compound; space group; method; energy of formation [eV/atom]
Ti2Nb7V; P4mm; DFT-PBE; 0.04
Au20Te3S7; P2, #3; HSEsol; 0.02
La3CBi; Pm-3m; DFT-r2SCAN; -0.64
Na2PtO2; Immm, #71; DFT-PBE; -1.03
UPd2Ge2; I4/mmm, #139; DFT-PBE; -0.45
AgCoF4; Cmcm; r2SCAN+U; -1.79
Ti2VB6; R-3m, #166; DFT-r2SCAN; -1.00
RbLuTiO4; P21/m; DFT-PBE; -2.89